Computed values

SiO₂ on InGaZnO₄ (both amorphous), O atom (bonded to 1 Ga at 1.94 Å and 3 Zn at 1.98 to 2.09 Å; 2.9 Å from the defect's centre; 2.2 Å into the amorphous InGaZnO4 from the interface) at interstitial O (charge -2; 1.8 Å into the amorphous InGaZnO4 from the interface) in a stack / PBEsol ΔSCF on HSE06 geometries (remark: atoms' shifts narrowly missed their lab check; one small model of the interface; includes a wider rearrangement of the stack) / O 1s core-level shift (CLS) referenced to the same atom in the defect-free cell: -0.43 eV / ΔEB^initial(O 1s) vs. the same atom without the defect: -0.49 eV / final-state component of the O 1s CLS vs. the same atom in the defect-free cell: 0.06 eV
HfO₂ on In₃GaZn₂O₈ (both amorphous), O atom (bonded to 1 H at 1.00 Å, 2 Hf at 2.12 to 2.56 Å and 1 Zn at 2.17 Å; bonded to the added H; 1.0 Å into the amorphous HfO2 from the interface) at Al on In's site with added H (charge +1; 0.6 Å into the amorphous In3GaZn2O8 from the interface) in a stack / r²SCAN ΔSCF on HSE06 geometries (remark: atoms' shifts narrowly missed their lab check; one small model of the interface) / O 1s core-level shift (CLS) referenced to the same atom in the defect-free cell: 1.72 eV
(101)-oriented α-cristobalite SiO₂ with a single-silanol surface concentration of 4.9 × 10¹⁴ cm⁻², O atom (in C4H10InO3; bonded to O and C) of the adsorbed product of the step O-InEt2* + O3 → O-InEt(OOOEt)* (earlier: InEt3 binds at O-H and loses Et as C2H6), adsorption density 0.61 nm⁻² / HSE06 ΔSCF on r²SCAN+rVV10 geometries (remark: not checked against measurements; the product may have lower forms) / ΔBE(O 1s) vs. O bonded to O in O₃(g): -2.30 eV
amorphous In-Ga-Zn oxide (In:Ga:Zn = 5:1:6), O atom (neighbours Zn at 1.90 Å (which has 3 O), Zn at 1.95 Å (4 O), Zn at 1.98 Å (4 O), Zn at 2.09 Å (4 O); 2.61 Å from the defect) at an O vacancy (charge +2; the missing O was bonded to 2 In and 2 Zn; nearest metals Zn at 2.1 Å, In at 2.2 Å, In at 2.6 Å, Zn at 2.8 Å and Zn at 3.1 Å) / r²SCAN ΔSCF (remark: not checked against measurements; a learned potential made the glass; without the cell's charged background, about 0.2 eV higher per unit of positive charge) / oxygen 1s core-level binding energy minus its mean value in the film without defects: 0.82 eV
adsorbate-free cubic-phase TaN(100) with structural distortion, O atom (bonded to C; one of 2 alike) of intact adsorbed dicobalt hexacarbonyl tert-butylacetylene, adsorption density 0.65 nm⁻² / PBEsol ΔSCF on r²SCAN+rVV10 geometries (remark: not checked against measurements; the thin slab distorts; the surface is metastable, as it has a lower form; a lower magnetic state wasn't used; partly dissociated, with a bond stretched by over 18%; the slab is probably too thin, so it may be 0.4 eV off; a charge-transfer final state, so the main line may lie higher) / ΔEB(O 1s) + Φ(adsorbate-free surface), relative to gaseous Co2(CO)6(HC≡CtBu), O bonded to C: -3.40 eV
bare Cu(100) slab, O atom (bonded to 2 O) of intact adsorbed O3, adsorption density 0.99 nm⁻² / r²SCAN ΔSCF on r²SCAN+rVV10 geometries (remark: not checked against measurements; at best metastable, as a reacted form is lower) / core-level O 1s binding-energy shift (relative to O bonded to 2 O in gaseous O3, after adding the adsorbate-free surface's work function): -10.45 eV / initial-state part of the O 1s shift (relative to O bonded to 2 O in gaseous O3, after adding the adsorbate-free surface's work function): -5.46 eV / final-state (screening) part of the O 1s shift (relative to O bonded to 2 O in gaseous O3, after adding the adsorbate-free surface's work function): -4.99 eV
non-crystalline In–Ga–Zn oxide with [In]:[Ga]:[Zn] = 1:4:1, O atom (neighbours Ga at 1.93 Å (which has 3 O), Ga at 1.93 Å (4 O), Zn at 1.96 Å (4 O), In at 2.53 Å (6 O); 2.78 Å from the defect) at an O vacancy holding one H (charge +1; as H on metal; the missing O was bonded to 1 In, 2 Ga and 1 Zn; nearest metals Ga at 1.8 Å, In at 2.3 Å, Ga at 2.8 Å, Zn at 2.9 Å and Zn at 3.2 Å) / LAK ΔSCF on r²SCAN geometries (remark: not checked against measurements; a learned potential made the glass; without the cell's charged background, about 0.2 eV higher per unit of positive charge) / oxygen 1s core-level binding energy minus its mean value in the film without defects: 0.82 eV
HfO₂ on InGaZnO₄ (both amorphous), O atom (bonded to 1 H at 0.96 Å, 1 Zn at 2.15 Å and 2 In at 2.24 to 2.35 Å; bonded to the added H; 4.9 Å into the amorphous InGaZnO4 from the interface) at a Ga vacancy with added 2 H (charge -1; 4.0 Å into the amorphous InGaZnO4 from the interface) in a stack / HSE06 ΔSCF (remark: atoms' shifts narrowly missed their lab check; one small model of the interface; includes a wider rearrangement of the stack; the passivant doesn't stay bonded at the defect) / O 1s core-level shift (CLS) referenced to the same atom in the defect-free cell: 2.30 eV
bare (101) surface of anatase TiO₂, O atom (bonded to Ru; one of 2 alike) of intact adsorbed RuO4, adsorption density 0.86 nm⁻² / r²SCAN ΔSCF on r²SCAN+rVV10 geometries (remark: not checked against measurements; less sure, as electrons probably drifted into a level that the hole pulls down) / ΔBE(O 1s) vs. O bonded to Ru in RuO₄(g): -1.39 eV / final-state effect on the O 1s core-electron binding energy shift from O bonded to Ru in gaseous RuO₄: -2.21 eV
hydroxylated α-Al2O3(0001), with 15.3 bridging OH per nm², O atom (in a molecule with no bond to the surface; bonded to C and Si; one of 4 alike) of intact adsorbed Si(OEt)4, coverage 0.73 per nm² / r²SCAN ΔSCF on r²SCAN+rVV10 geometries (remark: not checked against measurements) / O 1s core-level shift relative to O bonded to C and Si in gas-phase TEOS: -0.53 eV / initial-state part of the O 1s shift (relative to O bonded to C and Si in gaseous Si(OEt)4): 0.22 eV / final-state (screening) part of the O 1s shift (relative to O bonded to C and Si in gaseous Si(OEt)4): -0.75 eV
GaN(10-10) (clean surface), O atom (bonded to C, and to Ga of the surface) of intact adsorbed acetylacetone (enol), adsorption density 1.01 nm⁻² / PBEsol ΔSCF on r²SCAN+rVV10 geometries (remark: not checked against measurements; at best metastable, as a reacted form is lower) / O 1s binding energy shift relative to O bonded to C in gas-phase acetylacetone: -0.52 eV
amorphous ZrO2 between TiN(001) electrodes with 5.2 more O per nm², O atom (bonded to 3 Zr at 2.07 to 2.23 Å; 0.6 Å from the defect's centre; 4.5 Å into the amorphous ZrO2 from the electrode's outer plane) at an O vacancy (3.9 Å into the amorphous ZrO2 from the electrode's outer plane) in a stack / LAK ΔSCF on r²SCAN geometries (remark: atoms' shifts narrowly missed their lab check; one small model of the interface; includes a wider rearrangement of the stack; atoms move off their sites; the defect has rebonded away from its first site; the shift's zero is unsure by a few tenths of an eV) / O 1s core-level shift relative to the mean binding energy 3 to 5.5 Å from the metal in defect-free amorphous ZrO₂: 0.39 eV
non-crystalline In-Ga oxide of metal composition In:Ga = 1:5, O atom (neighbours Ga at 1.77 Å (which has 4 O), Ga at 1.78 Å (4 O); 3.11 Å from the defect) at interstitial H (charge -1; as H on metal; nearest metals Ga at 1.5 Å, In at 2.5 Å, Ga at 2.8 Å, Ga at 2.9 Å and Ga at 3.2 Å) / r²SCAN ΔSCF (remark: not checked against measurements; a learned potential made the glass; usually not the lowest form at this charge; without the cell's charged background, about 0.2 eV higher per unit of positive charge) / oxygen 1s core-level binding energy minus its mean value in the film without defects: -0.53 eV
HfO₂ (amorphous, 6.7 surface F per nm²), O atom (bonded to H and C, and to Hf of the surface; donating an H bond to F) of intact adsorbed iPrOH, adsorption density 0.84 nm⁻² / HSE06 ΔSCF on r²SCAN+rVV10 geometries (remark: not checked against measurements; one small patch, and a learned potential made the glass; the surface is metastable, as it has a lower form; a bond of the surface opens) / O 1s XPS binding-energy shift w.r.t. O bonded to H and C in gas-phase (CH3)2CHOH: 0.58 eV
non-crystalline In–Ga–Zn oxide with [In]:[Ga]:[Zn] = 4:1:1, O atom (of a hydroxyl; neighbours In at 2.15 Å (which has 6 O), In at 2.16 Å (5 O); H at 0.978 Å; 0.98 Å from the defect) at interstitial H (charge -1; as a hydroxyl; nearest metals In at 2.6 Å, In at 2.7 Å, In at 2.8 Å, Zn at 3.2 Å and In at 3.2 Å) / HSE06 ΔSCF on r²SCAN geometries (remark: a learned potential made the glass; it may ionize in a larger cell; metals trap two of the electrons, and in HSE06 such forms are almost never as stable as charge +1; without the cell's charged background, about 0.2 eV higher per unit of positive charge) / oxygen 1s core-level binding energy minus its mean value in the film without defects: 1.30 eV
clean CoSi₂(111) surface with Si–Co–Si trilayer termination, O atom (bonded to Mo, and to Si of the surface) of intact adsorbed MoOCl4, adsorption density 0.91 nm⁻² / PBEsol ΔSCF on r²SCAN+rVV10 geometries (remark: not checked against measurements; partly dissociated, with a bond stretched by over 18%; at best metastable, as a reacted form is lower) / O 1s binding energy shift relative to O bonded to Mo in gas-phase MoOCl₄ (work function of the adsorbate-free surface added): -3.72 eV
non-crystalline In-Zn oxide of metal composition In:Zn = 5:1, O atom (of a hydroxyl; neighbours In at 2.26 Å (which has 6 O), In at 2.38 Å (6 O), In at 2.46 Å (6 O); H at 0.970 Å; 0.97 Å from the defect) at interstitial H (charge -1; as a hydroxyl; nearest metals In at 2.5 Å, In at 2.5 Å, In at 2.6 Å, In at 2.9 Å and In at 2.9 Å) / HSE06 ΔSCF on r²SCAN geometries (remark: a learned potential made the glass; the structure isn't a minimum in HSE06; it may ionize in a larger cell; metals trap two of the electrons, and in HSE06 such forms are almost never as stable as charge +1; includes a lasting rearrangement of the glass; without the cell's charged background, about 0.2 eV higher per unit of positive charge) / oxygen 1s core-level binding energy minus its mean value in the film without defects: 1.28 eV
Al₂O₃/In₀.₅Ga₀.₅As(001) with the substrate ending in a cation plane, O atom (bonded to 2 Al at 1.71 to 2.11 Å and 1 Ga at 1.88 Å; 1.4 Å from the defect's centre; 0.8 Å into the amorphous Al2O3 from the interface) at an O vacancy (charge 0; at the interface) in a stack / r²SCAN ΔSCF on HSE06 geometries (remark: atoms' shifts narrowly missed their lab check; one small model of the interface; the alloy is an ordered stand-in; includes a wider rearrangement of the stack; its carriers may lie in a trap of the stack's own; atoms move off their sites) / O 1s core-level shift (CLS) referenced to the same atom in the defect-free cell: 0.11 eV
β-phase Ga₂O₃ (010) facet with a hydroxyl layer of 5.8 terminally bound and 5.8 bridge-bonded OH per nm², O atom (in CHO2; bonded to C; accepting an H bond from O) of reacted HCOOH (split into CHO2 (on Ga) and H (on O)), adsorption density 0.73 nm⁻² / PBEsol ΔSCF on r²SCAN+rVV10 geometries (remark: not checked against measurements; other products may be lower) / ΔBE(O 1s) vs. O bonded to C in HCOOH(g): -1.80 eV
a-Al₂O₃/β-Ga₂O₃(-201), O atom (bonded to 2 Al at 1.76 to 1.86 Å and 1 Ga at 2.12 Å; 2.5 Å from the defect's centre; 1.2 Å into the amorphous Al2O3 from the interface) at interstitial H (charge -1; 1.1 Å into the amorphous Al2O3 from the interface) in a stack / PBEsol ΔSCF on HSE06 geometries (remark: atoms' shifts narrowly missed their lab check; one small model of the interface; the glass has partly ordered; includes this model's interface dipole) / O 1s core-level binding-energy shift vs. the mean line in undefected β-Ga₂O₃: -0.58 eV / initial-state part of the O 1s shift (relative to the mean line inside the β-Ga2O3 without the defect): -1.11 eV / final-state (screening) part of the O 1s shift (relative to the mean line inside the β-Ga2O3 without the defect): 0.53 eV
c-In₂O₃, interstitial O next to In-site Ti, charge -1, on the In site with 6 O at 2.13 to 2.23 Å, atom: O with 1 Ti at 1.81 Å and 2 In at 2.14 to 2.22 Å, part of the defect / PBEsol ΔSCF on r²SCAN geometries (remark: such values missed their lab check) / O 1s core-level shift relative to the perfect crystal: -1.08 eV
In₀.₅Ga₀.₅As(110) (clean surface), O atom (bonded to As and Ga of the surface) of adsorbed atomic O, adsorption density 0.69 nm⁻² / r²SCAN ΔSCF on r²SCAN+rVV10 geometries (remark: not checked against measurements; the alloy is an ordered stand-in; a bond of the surface opens) / O 1s BE shift from O with 2 bonded H neighbors in H₂O vapor: -5.15 eV / O 1s initial-state shift vs. O bound to 2 H in H₂O(g): -0.08 eV / final-state component ΔE_final of the O 1s shift from O bonded to 2 H in H₂O gas: -5.07 eV
hydroxylated hexagonal La2O3(0001), with 10.0 OH per nm², O atom (in CHO2; bonded to C, and to La of the surface; accepting an H bond from O) of the adsorbed product of the step OH* + HCOOH → O2CH* + H2O, coverage 0.83 per nm² / PBEsol ΔSCF on r²SCAN+rVV10 geometries (remark: not checked against measurements; one of several forms of this termination; the surface is metastable, as it has a lower form; the product may have lower forms; a little less sure, as it converged slowly) / ΔBE(O 1s) vs. O bonded to C in HCOOH(g): -3.02 eV
ZnO(10-10) (wurtzite), fluorinated, 11.9 F per square nanometre, O atom (bonded to H and C; donating an H bond to O) of intact adsorbed acetylacetone (enol), adsorption density 0.75 nm⁻² / PBEsol ΔSCF on r²SCAN+rVV10 geometries (remark: not checked against measurements; the surface is metastable, as it has a lower form; at best metastable, as a reacted form is lower; a bond of the surface opens) / O 1s CLS relative to the O bonded to H and C in gas-phase acetylacetone (Hacac): 1.20 eV
hydroxylated SnO₂(110) surface of rutile carrying 4.7 terminal plus 4.7 bridging OH per nm², O atom (in C2H3O2; bonded to C, and to Sn of the surface) of the adsorbed product of the step OH* + AcOH → OAc* + H2O, adsorption density 0.78 nm⁻² / HSE06 ΔSCF on r²SCAN+rVV10 geometries (remark: not checked against measurements; the product may have lower forms) / ΔBE(O 1s) vs. O bonded to C in AcOH(g): -1.02 eV
Al₂O₃ on InGaZnO₄ (both amorphous), O atom (bonded to 1 H at 0.97 Å, 1 Zn at 2.15 Å and 2 In at 2.30 to 2.40 Å; bonded to the added H; 6.9 Å into the amorphous InGaZnO4 from the other interface) at an O vacancy with added 2 H (charge +2; 6.8 Å into the amorphous InGaZnO4 from the interface) in a stack / r²SCAN ΔSCF on HSE06 geometries (remark: atoms' shifts narrowly missed their lab check; one small model of the interface; includes a wider rearrangement of the stack; atoms move off their sites) / O 1s core-electron binding energy shift (ΔCEBE), zeroed at the interior average of the amorphous InGaZnO₄ film without the defect: 1.94 eV
non-crystalline In-Zn oxide of metal composition In:Zn = 1:5, O atom (neighbours Zn at 1.94 Å (which has 4 O), Zn at 1.99 Å (4 O), In at 2.11 Å (5 O), In at 2.30 Å (5 O); 2.43 Å from the defect) at an O vacancy holding one H (charge +1; as H on metal; the missing O was bonded to 2 In and 2 Zn; nearest metals Zn at 2.0 Å, In at 2.2 Å, Zn at 2.3 Å, In at 2.4 Å and In at 2.8 Å) / HSE06 ΔSCF on r²SCAN geometries (remark: not checked against measurements; a learned potential made the glass; without the cell's charged background, about 0.2 eV higher per unit of positive charge) / oxygen 1s core-level binding energy minus its mean value in the film without defects: 0.36 eV
a-Al₂O₃ on monolayer WSe₂, O atom (bonded to 2 Al at 1.71 to 1.75 Å with an angle of 132°; 0.0 Å from the defect's centre; 1.3 Å into the amorphous Al2O3 from the interface) at an O dangling bond (backed by two Al) (charge -1; 1.3 Å into the amorphous Al2O3 from the interface) in a stack / HSE06 ΔSCF on HSE06+D3(BJ) geometries (remark: atoms' shifts narrowly missed their lab check; one small model of the interface) / O 1s core-electron binding energy shift (ΔCEBE), zeroed at the interior average of the amorphous Al₂O₃ film without the defect: -2.29 eV
non-crystalline In–Ga–Zn oxide with [In]:[Ga]:[Zn] = 3:1:1, O atom (neighbours Ga at 1.85 Å (which has 4 O), In at 2.08 Å (6 O), In at 2.14 Å (5 O), In at 2.59 Å (5 O)), quenched sample no. 8, free of defects / r²SCAN ΔSCF (remark: not checked against measurements; a learned potential made the glass) / oxygen 1s core-level binding energy minus its mean value in the film without defects: 0.66 eV
amorphous In-Ga-Zn oxide (In:Ga:Zn = 1:2:1), random atom, defect-free / LAK ΔSCF on r²SCAN geometries (remark: not checked against measurements; a learned potential made the glass) / mean O 1s core-level binding-energy shift over 64 sites (relative to the O mean in the defect-free film): 0.01 eV / shift in O 1s core-electron binding energy (ΔCEBE) from the O average of the film without defects, minimum of 64 sites: -0.84 eV / O 1s core-level binding energy shift relative to the O average in the defect-free film (maximum over 64 sites): 0.93 eV / dispersion (1 s.d.) of oxygen 1s core-level shifts among 64 sites: 0.43 eV / site-averaged oxygen 1s core-electron binding energy shift (ΔCEBE) for the 6 sites bonded to 2 gallium and 1 zinc atoms, relative to the oxygen mean in the defect-free film: 0.21 eV / ΔEB(O 1s) relative to the O average in the defect-free film (mean of the 3 sites coordinated to 3 Ga): 0.54 eV
baddeleyite (ZrO₂), Zr-site Ti next to Zr-site Hf, charge 0, atom: O with 2 Zr at 2.13 Å, 1 Hf at 2.20 Å and 1 Ti at 2.34 Å, 2.2 Å from the defect / PBEsol ΔSCF on r²SCAN geometries (remark: such values missed their lab check) / O 1s binding energy shift with respect to the corresponding site in the pristine bulk: -0.21 eV / O 1s XPS chemical shift vs. the mean of all oxygen sites in the defect-free crystal: 0.02 eV
amorphous In-Ga-Zn oxide (In:Ga:Zn = 3:2:1), O atom (of a hydroxyl; neighbours Ga at 1.96 Å (which has 4 O), Zn at 2.07 Å (4 O), Ga at 2.09 Å (4 O); H at 0.980 Å; 0.98 Å from the defect) at interstitial H (charge -1; as a hydroxyl; nearest metals Ga at 2.3 Å, Ga at 2.6 Å, Zn at 2.6 Å, Ga at 2.7 Å and In at 2.9 Å) / LAK ΔSCF on r²SCAN geometries (remark: a learned potential made the glass; it may ionize in a larger cell; metals trap two of the electrons, and in HSE06 such forms are almost never as stable as charge +1; without the cell's charged background, about 0.2 eV higher per unit of positive charge) / oxygen 1s core-level binding energy minus its mean value in the film without defects: 2.50 eV